Calculated properties

| Compound | Symmetry | Case | Method | Remark | Result |
|---|---|---|---|---|---|
| Ga2MgSiN4 | Pmm2 | - | PET-OMAD-S (machine-learned potential) | - | energy of formation -0.85 eV per atom |
| Ba3ZrTi2O9 | Cmmm | at 6 GPa | GW (G0W0 from HSE06) | - | theoretical band gap 3.98 eV |
| Pt2MnSc | P4/mmm | -3.6% biaxial strain in the (001) plane, other dimensions held | DFT-PBEsol | doubtful | magnetocrystalline anisotropy (positive for an easy axis) 0.544 meV/atom; magnetocrystalline anisotropy per volume (positive for an easy axis) 6.103 MJ/m³ |
| Li3SbSSe3 | R3m | - | DFT (r2SCAN) | doubtful | hole mass (harmonic mean over directions) 1.740 m_e |
| AuCu5Co4Hf6 | Amm2 | -2.4% uniaxial strain along [001], other dimensions held | MS0 | - | density of states within about 0.4 eV of the Fermi level 0.712 states/eV per atom |
| Ni2Au3Ca | P6/mmm | - | DFT (r2SCAN) | doubtful: the cells may be in different spin or electronic states, so their differences needn't come from the stated change | density of states within about 0.2 eV of the Fermi level 0.496 states/eV per atom |
| MgSnF6 | P4/mmm | P4/mmm order with 67% unlike pairs | DFT-PBEsol | - | energy relative to the Fm-3m order 79.66 meV/atom |
| Cu2Ni3Co3Nb4 | Pm | +1.6% biaxial strain in the (001) plane, other dimensions held | hybrid DFT (HSE06) | doubtful: this method may have relaxed the cell to another structure than the given one | density of states within about 0.4 eV of the Fermi level 0.794 states/eV per atom |